First-principles data

Q: What does SevenNet-l3i5 (machine-learned potential) give for Pb7Si3 (R3m)?
A: The volume per atom is 35.6 A^3/atom.